DFT results

Within LDA, a (100) slab of orthorhombic Cu$_{3}$Al (Pmmn, orthorhombic) (8.3 Å thin film) is found to have a DOS near E$_{F}$ (about ±0.2 eV) of 0.391 states/eV per atom.